Q: What does r²SCAN give for Tm2Ni2In in Cmmm?
A: The theoretical density is 9.80 g/cm3, the energy relative to the most stable decomposition products is -35 meV/atom and the DOS at EF is 0.49 per eV per atom.

Task: estimate the r²SCAN result for a neutral vacant N site in tetragonal Zr₄Sc₂N₃ in P4₂/mnm (N-rich limit).
Answer: energy of formation 4.37 eV

Q: What does r²SCAN+rVV10 give for hexagonal Sn₃BaO₄ in P-62c?
A: The incompressibility is 45 GPa.

Task: estimate the r²SCAN, against HSE06's band edges result for O vacancy in Y3ScO6 in R-3.
Answer: thermal ionisation energy of the V_O donor to the conduction band 1.98 eV, distance of the deepest charge transition level from the closer band edge 3.07 eV and acceptor charge transition level referenced to the VBM 5.65 eV

Task: estimate the rev-vdW-DF2 result for orthorhombic TiTe₅ in Cmcm.
Answer: volume 31.5 Å3/atom

Q: What does r²SCAN give for a single osmium impurity atom in orthorhombic V₂B₃ in Cmcm?
A: The heat of solution of osmium on the vanadium sublattice is 0.17 eV, the solution energy of Os on the V site at saturation is 0.30 eV and the change in supercell volume on replacing one vanadium atom with osmium is 1.5 Å^3.

Task: estimate the r²SCAN result for orthorhombic InZr₃N (130) in Cmcm.
Answer: electron work function 3.74 eV

Q: What does r²SCAN+rVV10 give for Cu2InAlTe4 in I-4?
A: The theoretical density is 5.69 g/cm3, the energy relative to the most stable decomposition products is 2 meV/atom and the cohesive energy of the solid is 3.43 eV atom⁻¹.